DFT results

Crystal & Symmetry & System & Theory & Result \\
\hline
AlYS$_{3}$ & Ama2 & - & diffusion Monte Carlo on cohesion (with LDA's fixed nodes, against r2SCAN+rVV10) & DMC correction to the cohesive energy -0.09 eV/atom \\
Cu$_{3}$Mo$_{2}$O$_{10}$H$_{2}$ & P-1 & - & r2SCAN+U & E$_{f}$ -1.40 eV/atom \\
weberite calcium pyroantimonate & - & - & the RPA on formation and cohesion (on r2SCAN's orbitals) & energy of formation from the elements within the RPA -2.38 eV/atom; cohesive energy E$_{coh}$ from ACFDT-RPA 4.72 eV/atom \\
SnPbCa$_{2}$Te$_{4}$ & R-3m & light: sun, lifetime: 1, gap: HSE06, bands: semilocal & HSE06, with r2SCAN's spin-orbit correction & calculated band-gap energy (E$_{g}$) in the PV cell 1.11 eV \\
zinc antimonate & P4$_{2}$/mnm & (201) surface plane & r²SCAN & surface formation energy 1.41 J m-2 \\
AlTa$_{3}$C$_{2}$ MAX phase & - & (10-10) surface plane & r²SCAN & WF 3.87 eV \\
Al$_{8}$Fe$_{3}$ & C2/c & - & r²SCAN & volume 13.6 Å³/atom \\
ordered Na$_{0.5}$Li$_{0.5}$VO$_{3}$ & C2/c & - & r²SCAN & E$_{f}$ -2.52 eV/atom \\
Pb3Ga4O12 & P-1 & - & r²SCAN & E$_{f}$ -1.45 eV/atom \\
Cd$_{3}$Te$_{2}$S & Imm2 & - & r2SCAN+rVV10 & shear modulus of elasticity 14 GPa; Young's modulus E 39 GPa \\
ordered Hg$_{0.25}$Cd$_{0.75}$Te & P-43m & - & r2SCAN+rVV10 & E$_{f}$ -0.42 eV/atom \\
orthorhombic calcium hafnate & - & - & HSE06 & calculated smallest direct gap 6.15 eV \\
Rh$_{8}$Y$_{3}$Ca & R3m & - & r²SCAN & volume 17.6 Å³/atom \\
MoZr$_{2}$O$_{6}$ & C2/m & - & r²SCAN & volume 11.3 Å³/atom \\
L21 GaPd$_{2}$Sc & - & - & r2SCAN+rVV10 & calculated density 8.66 g/cm³; formation energy ΔE$_{cp}$ relative to the most competing phases -14 meV atom⁻¹; cohesive energy E$_{c}$ 4.92 eV/atom; Fermi-level density of states 0.46 per eV per atom \\
TiAlSi & Cmcm & - & r²SCAN & E$_{f}$ -0.50 eV/atom \\
V$_{2}$Ti$_{3}$Si$_{3}$ & P6$_{3}$/mcm & (10-10) surface plane & r²SCAN & surface formation energy 2.52 J m-2 \\
wurtzite-derived zinc silicon nitride & - & - & HSE06 & calculated smallest direct gap 5.16 eV \\
InSc$_{3}$ & Pm-3m & - & r²SCAN & shear modulus of elasticity 44 GPa; Young's modulus E 107 GPa \\
Ti2Ge & I4/mcm & double counting: fixed, bands: pbesol, kelvin: 600 & PBEsol+DMFT at 600 K with a fixed double counting, paramagnetic & band gap of the paramagnetic state from DMFT 0.0 eV; mass renormalisation factor within DMFT 1.19; DMFT Sommerfeld coefficient per mole of formula units 4.4 mJ/(mol K²); DMFT long-time local moment along one axis in the paramagnetic state, maximum over sites 0.10 μB; largest instantaneous local magnetic moment along one axis from DMFT 1.65 μB \\
CoCu$_{2}$O$_{4}$ & C2/m & - & r²SCAN & volume 9.6 Å³/atom \\
Al$_{2}$Ir$_{3}$Ti$_{3}$ & P4/mmm & double counting: fixed, bands: r2scan, kelvin: 600 & r2SCAN+DMFT at 600 K with a fixed double counting, paramagnetic & band gap of the paramagnetic state from DMFT 0.0 eV; mass renormalisation factor within DMFT 1.18; DMFT Sommerfeld coefficient per mole of formula units 12.3 mJ/(mol K²); DMFT local moment m$_{loc}$ on long timescales 0.27 μB; DMFT instantaneous local magnetic moment 1.639 μB \\
Ga$_{3}$Hf$_{5}$ & I4/mcm & - & r²SCAN & magnetization M 0.36 μB per atom \\
Cd$_{2}$HgSe$_{2}$S & Cmc2$_{1}$ & - & G0W0@HSE06 & minimum direct G0W0 band gap (HSE06 starting point) 1.55 eV; smallest vertical gap relative to the band gap E$_{g}$, both from HSE06-based G₀W₀ 0.00 eV \\
K3Li3P2 & P3m1 & - & AFQMC on cohesion (with the RPA's size correction) & E$_{coh}$ (AFQMC) 2.27 eV/atom; relative correlation contribution to the cohesive energy 48 % \\
silicon monoselenide & Cmc2$_{1}$ & light: sun, lifetime: 1, gap: HSE06, bands: semilocal & AMSET (on r2SCAN's bands) & electron mobility in the cell 62.2 cm²/Vs; hole mobility in the cell 27.0 cm²/Vs \\
GaNb$_{4}$C$_{2}$ & P6$_{3}$/mmc & (0001) surface plane & r²SCAN & WF 4.65 eV \\
MnPd3Cu4 & Immm & - & r²SCAN & magnetization M 0.00 μB per atom \\
ZnPt$_{6}$Fe & P4/mmm & - & r²SCAN & bulk modulus K 242 GPa \\
VTiP & Pnma & (101) surface plane & r2SCAN+rVV10 & WF 3.93 eV \\
NbTe$_{3}$ & Cmcm & (010) surface plane & r2SCAN+rVV10 & surface formation energy 0.25 J m-2 \\
SrLaO$_{4}$ & Cm & - & r²SCAN & volume 16.6 Å³/atom \\